Computed values

According to LDA, a neutral N self-interstitial in Sc5InN6 in Pmmm, #47 (48-atom simulation cell) has a total magnetic moment per cell of 1 μ_B and a largest local magnetic moment (spin contribution) of 0.307 μ_B.

At the TM level, the neutral P vacancy (site 1 of 2) in P2S7 in P-1, #2 (36-atom simulation cell) shows a total magnetic moment per cell of 1.004 μ_B and a largest local magnetic moment (spin contribution) of 0.323 μ_B.

At the BEEF-vdW level, I substituting for S (site 1 of 3) in Li5GaS4 in P21/m (1 in 16) shows a total magnetic moment per cell of 0.999 μ_B and a largest local magnetic moment (spin contribution) of 0.266 μ_B.

According to GGA-PBEsol, Sb incorporated on the Te sublattice in Ga2S2Te in I4_1md, #109 (substituted fraction x = 1/8) has a total magnetic moment per cell of 1 μ_B and a largest local magnetic moment (spin contribution) of 0.348 μ_B.